Simulation summary

MoO3(100) [Pnma]/MoTe2(0001) [P63/mmc]
functional: r²SCAN+rVV10 with HSE06 band edges
valence offset (film less substrate): -3.23 eV
conduction offset (film less substrate): -1.23 eV

CdS(10-10) [P63mc]/SnF3(100) [Fm-3m]
functional: r²SCAN+rVV10 with HSE06 band edges
valence offset (film less substrate): 1.03 eV
conduction offset (film less substrate): -0.748 eV

In5P3S3 (#8)
functional: r²SCAN+rVV10
density: 4.44 g/cm³
energy above competing phases: 44 meV/atom
cohesive energy: 3.51 eV/atom

film of ScSb(100) [Fm-3m] on Ca4P2O(001) [I4/mmm]
functional: r²SCAN+rVV10
shortest distance across: 2.62 Å
interface dipole: 1.19 eV

film of Mo2N(001) [I41/amd] on AlP(110) [F-43m]
functional: r²SCAN+rVV10
remark: this method failed a lab check: work of separation
work of separation: 1.76 J/m²

Zr2TaC2 (#15)
functional: r²SCAN
magnetic moment: 0.00 μB per atom

film of BaMg2As2(10-11) [P-3m1] on Se(10-10) [P3121]
functional: r²SCAN+rVV10
work of separation: 0.528 J/m²
shortest distance across: 2.45 Å
interface dipole: -0.928 eV

vertical InSe/PtS2 heterostructure of monolayers
functional: r²SCAN+rVV10 with HSE06 band edges
electron barrier from the lower sheet into the upper: 0.177 eV

MgNb2O6(100) [Pbcn]/GaN(11-20) [P63mc]
functional: r²SCAN+rVV10 with HSE06 band edges
valence offset (film less substrate): -2.04 eV
conduction offset (film less substrate): -0.0601 eV

RuAl(110) on a CaF2(111) substrate
functional: r²SCAN+rVV10 with HSE06 band edges
electron barrier: 3.71 eV

film of In(101) [I4/mmm] on Cr2AlC(0001) [P63/mmc]
functional: r²SCAN+rVV10
work of separation: 3.06 J/m²
shortest distance across: 2.58 Å
contact potential: -0.741 eV

film of Sn(110) [I41/amd] on PaAs(100) [Fm-3m], fit 2
functional: r²SCAN+rVV10
work of separation: 1.40 J/m²
shortest distance across: 3.14 Å
contact potential: 1.25 eV